## Co2 Fe2 Ni1 Pd3 [P2/m], (001) plane strained biaxially by +1.6%, remaining dimensions unchanged
DFT-PBE results
magnetic moment per atom: 1.43 Bohr magnetons per atom

## Fe1 Ni1 Pt2 [P3m1]
DFT-r2SCAN results
magnetic moment per atom: 1.05 Bohr magnetons per atom

## MnP-type iron monophosphide [Pnma]
vdW-DF-cx results
magnetic moment per atom: 0.00 Bohr magnetons per atom

## Cd2 Co1 Ga3 Ho1 [P-4m2], (001) plane strained biaxially by +3%, remaining dimensions unchanged
DFT-PBE results
magnetic moment per atom: 0.52 Bohr magnetons per atom

## Mn2Co2N [Cmmm]
DFT-PBE results
magnetic moment per atom: 1.41 Bohr magnetons per atom

## Y3TiO6 [P-62m]
DFT-PBEsol results
magnetic moment per atom: 0.08 Bohr magnetons per atom

## Mn2 Pd1 Pt1 [Pmmm]
DFT-PBEsol results
remark: not the ground state
magnetic moment per atom: 2.18 Bohr magnetons per atom

## Mo1 O4 Si1 [Cmmm]
DFT (LDA) results
magnetic moment per atom: 0.00 Bohr magnetons per atom